Calculated properties

adsorbate-free Cu(111), surface Cu atom (bonded to 9 Cu, and to Si of the adsorbate; level with the adsorbate-free surface's top heavy atom; one of 2 alike) beside reacted Si2Cl6 (split into Cl5Si2 (on Cu) and Cl (on Cu)), adsorbate coverage of 1.14 per nm² by PBEsol ΔSCF on r²SCAN+rVV10 geometries (remark: its lab check passed, but had no case like this; other products may be lower) → EB(Cu 2p3/2) (EF = 0, calibrated to one experimental line) 932.93 eV, EB(Cu 2p3/2) − EB(substrate Cu 2p3/2) 0.12 eV